DFT (r2SCAN) gives MnZnCu2Te4(100) [No. 121] a surface energy of 0.31 J/m2.
DFT (r2SCAN) gives Ga3Mg3Li(010) [No. 12] a surface energy of 0.73 J/m2.
DFT (r2SCAN) predicts that the (112) surface of Ta2Co [I4/mcm] (no spin) has a surface energy of 3.01 J/m2.
r2SCAN+rVV10 predicts that In3CdLi4(201) [No. 115] has a surface energy of 0.84 J/m2.
DFT (r2SCAN) predicts that Ti3CrTe6(11-1) [No. 12] has a surface energy of 0.41 J/m2.
DFT (r2SCAN) predicts that the (110) surface of Na2Sn2Se5 [Pbca] (remark: perhaps lowered by a distortion) has a surface energy of 0.28 J/m2.
DFT (r2SCAN) predicts that ErB2C2(001) [No. 127] has a surface energy of 1.81 J/m2.
r2SCAN+U gives the (010) surface of Ca2W3O8 [Cm] (remark: perhaps lowered by a distortion) a surface energy of 1.68 J/m2.
DFT (r2SCAN) gives AuMg2(211) [No. 140] a surface energy of 0.88 J/m2.
DFT (r2SCAN) predicts that ScGdO3(001) [No. 62] has a surface energy of 1.51 J/m2.
DFT (r2SCAN) gives TaSc4N5(10-11) [No. 194] a surface energy of 2.41 J/m2.
DFT (r2SCAN) predicts that the (301) surface of CuMgInTe3 [C2221] has a surface energy of 0.41 J/m2.
DFT (r2SCAN) gives Ga2Ca3Si3O12(110) [No. 230] a surface energy of 1.72 J/m2.
DFT (r2SCAN) predicts that ZnSc6Te2(11-21) [No. 189] has a surface energy of 1.11 J/m2.
DFT (r2SCAN) gives SnHfBa2O6(210) [No. 225] a surface energy of 1.50 J/m2.
DFT (r2SCAN) predicts that HgAg2SiTe2Se2(100) [No. 5] (remark: may be polar) has a surface energy of 0.50 J/m2.
DFT (r2SCAN) predicts that Mn2Sr2O5(010) [No. 55] has a surface energy of 1.17 J/m2.
r2SCAN+rVV10 gives Bi2Sr4O(110) [No. 107] a surface energy of 0.74 J/m2.
DFT (r2SCAN) predicts that InSbP4O14(010) [No. 33] has a surface energy of 0.96 J/m2.
DFT (r2SCAN) predicts that ZnK2Si2O6(110) [No. 20] has a surface energy of 0.69 J/m2.
DFT (r2SCAN) predicts that TaGaSr2O6(001) [No. 87] has a surface energy of 1.33 J/m2.
r2SCAN+rVV10 gives stannite-type InZn2CuSe4(101) a surface energy of 0.63 J/m2.
r2SCAN+rVV10 gives Sn3Hf5(21-30) [No. 193] a surface energy of 1.90 J/m2.
DFT (r2SCAN) predicts that Sc3GeN2(10-12) [No. 194] has a surface energy of 1.75 J/m2.
DFT (r2SCAN) predicts that FeSi4P4(100) [No. 1] (NM calculation) has a surface energy of 1.43 J/m2.
DFT (PBEsol) predicts that Cr2Ta2C3(10-14) [No. 166] (NM calculation) has a surface energy of 2.44 J/m2.
DFT (r2SCAN) gives the (30-31) surface of Mg3Ag [P63/mmc] a surface energy of 0.83 J/m2.
r2SCAN+rVV10 gives Y2O4(11-1) [No. 12] a surface energy of 1.16 J/m2.
DFT (r2SCAN) gives the (20-25) surface of Ni2Si3 [P63/mmc] (no spin) a surface energy of 1.72 J/m2.
DFT (r2SCAN) gives BeHg4S5(132) [No. 82] a surface energy of 0.30 J/m2.
DFT (r2SCAN) gives Rh5Y(30-31) [No. 191] a surface energy of 1.95 J/m2.
DFT (r2SCAN) predicts that PtSmSi(103) [No. 109] has a surface energy of 1.51 J/m2.